| formula | case | functional | remark | result |
|---|---|---|---|---|
| near-interface C dangling bond (top-layer C_Si, three C–C back bonds) in model 4 of polar-face 4H-SiC/SiO$_{2}$ | 0.9 Å into the 4H-SiC from interface 1, the Si face, (0001), of 4H-SiC against SiO2, total charge 0, reaction: C• + HCl → C-Cl + H | r2SCAN + harmonic transition-state theory | one path at one site in one model; only H's modes are counted; no tunnelling; not checked against measurements | deuterium kinetic isotope effect (k$_{H}$/k$_{D}$) on the forward rate constant at 125 °C 4.0; deuterium kinetic isotope effect (k$_{H}$/k$_{D}$) on the forward rate constant at 400 °C 2.3; k$_{H}$/k$_{D}$ for the reverse reaction at 125 °C 1.4; k$_{H}$/k$_{D}$ for the reverse reaction at 400 °C 1.4 |
| SiO$_{2}$/Si(110) | Si dangling bond (backed by three Si, a centre of the Pb family) near the interface, 0.7 Å into the Si from interface 2, total charge 0, reaction: Si• + H2 → Si-H + H | r2SCAN + harmonic transition-state theory | one path at one site in one model; the released atom ends up bonded, not free; only H's modes are counted; no tunnelling; the same calculation in HSE06 missed its lab check | deuterium kinetic isotope effect (k$_{H}$/k$_{D}$) on the forward rate constant at 125 °C 5.1; deuterium kinetic isotope effect (k$_{H}$/k$_{D}$) on the forward rate constant at 400 °C 3.0; k$_{H}$/k$_{D}$ for the reverse reaction at 125 °C 3.3; k$_{H}$/k$_{D}$ for the reverse reaction at 400 °C 2.1 |
| Si DB backed by three N atoms near the interface of Si$_{3}$N$_{4}$ with the polar faces of GaN | 5.1 Å into the amorphous Si3N4 from interface 2, the N face, (000-1), of GaN against Si3N4, total charge +1, reaction: Si-H + H on an anion → bare Si + H2 | r2SCAN + harmonic transition-state theory | one path at one site in one model; the H2 is bound to the site; only H's modes are counted; no tunnelling; not checked against measurements | deuterium kinetic isotope effect (k$_{H}$/k$_{D}$) on the forward rate constant at 125 °C 4.1; deuterium kinetic isotope effect (k$_{H}$/k$_{D}$) on the forward rate constant at 400 °C 2.2 |
| regular Zn-O bond near the a-Al$_{2}$O$_{3}$/a-InGaZn$_{4}$O$_{7}$ interface | 0.2 Å into the amorphous Al2O3 from interface 1, total charge 0, reaction: Zn-O + H2O → Zn-OH + H-O | r2SCAN + harmonic transition-state theory | one path at one site in one model; only H's modes are counted; no tunnelling; not checked against measurements | deuterium kinetic isotope effect (k$_{H}$/k$_{D}$) on the forward rate constant at 125 °C 1.3; deuterium kinetic isotope effect (k$_{H}$/k$_{D}$) on the forward rate constant at 400 °C 1.3; k$_{H}$/k$_{D}$ for the reverse reaction at 125 °C 1.5; k$_{H}$/k$_{D}$ for the reverse reaction at 400 °C 1.5 |